Computed values

## CaNi₂B₂N (space group I4/mmm, tetragonal)
DFT-r2SCAN results
ρ: 5.12 g/cc
decomposition energy ΔE_d (compound minus competing phases): 26 meV atom⁻¹
crystal binding energy relative to isolated atoms: 5.50 eV/atom
D(E_F): 0.44 per eV per atom

## LaGeBr (space group P4/nmm, tetragonal)
r²SCAN+rVV10 results
ρ: 6.14 g/cc
decomposition energy ΔE_d (compound minus competing phases): 88 meV atom⁻¹
crystal binding energy relative to isolated atoms: 4.71 eV/atom
D(E_F): 0.20 per eV per atom

## Li₂InSb (space group Fm3̄m, cubic)
r²SCAN+rVV10 results
ρ: 5.03 g/cc
decomposition energy ΔE_d (compound minus competing phases): 87 meV atom⁻¹
crystal binding energy relative to isolated atoms: 2.60 eV/atom
D(E_F): 0.02 per eV per atom

## Ruddlesden-Popper barium orthoplumbate
r²SCAN+rVV10 results
ρ: 7.37 g/cc
decomposition energy ΔE_d (compound minus competing phases): -21 meV atom⁻¹
crystal binding energy relative to isolated atoms: 4.97 eV/atom
measured: density 7.34 g/cm³ (tetragonal)

## BaHgS₂ (space group Pmc2₁, orthorhombic)
r²SCAN+rVV10 results
ρ: 6.01 g/cc
decomposition energy ΔE_d (compound minus competing phases): -24 meV atom⁻¹
crystal binding energy relative to isolated atoms: 3.68 eV/atom
measured: density 5.92 g/cm³ (measured density)

## TaRh₂B₂ (space group Cc, monoclinic)
DFT-r2SCAN results
ρ: 12.07 g/cc
decomposition energy ΔE_d (compound minus competing phases): -9 meV atom⁻¹
crystal binding energy relative to isolated atoms: 6.87 eV/atom
D(E_F): 0.34 per eV per atom

## As2Te3 (space group P63mc)
rev-vdW-DF2 results
ρ: 6.23 g/cc
measured: As2Te3 (monoclinic, C2/m): density 6.25 g/cm³

## rhombohedral YOF (space group R-3m)
DFT-r2SCAN results
ρ: 5.23 g/cc
decomposition energy ΔE_d (compound minus competing phases): -28 meV atom⁻¹
crystal binding energy relative to isolated atoms: 6.82 eV/atom
measured: density 5.23 g/cm³ (rhombohedral, powder, X-ray density, X-ray diffraction)

## Lu2Rh3Pt (space group R-3m)
DFT-PBEsol results
ρ: 13.95 g/cc
D(E_F): 0.71 per eV per atom

## K₃AuPo₂ (space group R3̄c, rhombohedral)
r²SCAN+rVV10 results
ρ: 4.77 g/cc
decomposition energy ΔE_d (compound minus competing phases): 14 meV atom⁻¹
crystal binding energy relative to isolated atoms: 2.74 eV/atom

## BiAlCl6 (space group P-31c)
r²SCAN+rVV10 results
ρ: 3.51 g/cc
decomposition energy ΔE_d (compound minus competing phases): 24 meV atom⁻¹
crystal binding energy relative to isolated atoms: 3.28 eV/atom

## LaLuBiO₂ (space group C2/m, monoclinic)
r²SCAN+rVV10 results
ρ: 8.81 g/cc
decomposition energy ΔE_d (compound minus competing phases): 41 meV atom⁻¹
crystal binding energy relative to isolated atoms: 6.33 eV/atom
D(E_F): 0.14 per eV per atom

## CsCl-type MgRh
DFT-r2SCAN results
ρ: 7.16 g/cc
crystal binding energy relative to isolated atoms: 4.04 eV/atom
D(E_F): 0.449 per eV per atom

## YAl₂C₂ (space group P3̄m1, trigonal)
DFT-r2SCAN results
ρ: 4.33 g/cc
decomposition energy ΔE_d (compound minus competing phases): 38 meV atom⁻¹
crystal binding energy relative to isolated atoms: 5.73 eV/atom
D(E_F): 0.19 per eV per atom

## Ac2ZnGeO6 (space group Fm-3m)
DFT-r2SCAN results
ρ: 9.24 g/cc
crystal binding energy relative to isolated atoms: 5.75 eV/atom

## RbInBr₃ (space group R3̄, rhombohedral)
r²SCAN+rVV10 results
ρ: 4.10 g/cc
decomposition energy ΔE_d (compound minus competing phases): 43 meV atom⁻¹
crystal binding energy relative to isolated atoms: 2.94 eV/atom